DFT results

* 15R-silicon carbide, Mg_Si center (site 4 of 5), 1 in every 35 substituted: HSE06 (remark: doubtful: it includes the strain energy of another functional's geometry) substitution energy 5.22 eV
* WV(111) surface in Fd-3m, no. 227, 14.1 Å thick: HISS calculated band gap 0.00 eV
* BaPtAuAs2 in Cmme: r2SCAN density of states within about 0.4 eV of the Fermi level 0.291 states/eV per atom
* ordered Cs0.5Rb0.5AuO in Immm, no. 71: PBEsol bulk modulus 27 GPa
* ordered HfS1.6Se0.4, Se_S^{×} center (site 2 of 4) in a sheet, 30-atom supercell, elemental reference states: HSE06 (remark: doubtful: it includes the strain energy of another functional's geometry) formation energy 0.31 eV
* Cu2GeTe3 in Cmc21: r2SCAN reflectance at 589 nm 36.37 %, refractive index at 589 nm 3.237, extinction coefficient at 589 nm 1.548, refractive index at 193 nm 1.891, extinction coefficient at 193 nm 2.187
* Zr3CN in R3m, Hf substituting for Zr (next to 3 N), 1 in 21: PBEsol substitution energy 0.00 eV
* YbGa2Al2 in I4/mmm, (100) surface, 8.3 Å film: r2SCAN+SOC surface energy 1.01 J/m²